Al3 Cu2 Ni1 (space group P4/mmm) / MS-B86bl / DOS within ~0.4 eV of EF: 0.229 states/eV per atom
Ir5 P2 Sc2 (space group P4/mmm) / r2SCAN+SOC / DOS within ~0.4 eV of EF: 0.349 states/eV per atom
Nb₄AlC₃ MAX phase, tin atom occupying an aluminum lattice site (Sn(Al)), 25% Sn substitution / rev-vdW-DF2 / DOS within ~0.4 eV of EF: 0.336 states/eV per atom
Nb4Te3SeS4 (space group Pm) / SCAN+rVV10 / DOS within ~0.4 eV of EF: 0.741 states/eV per atom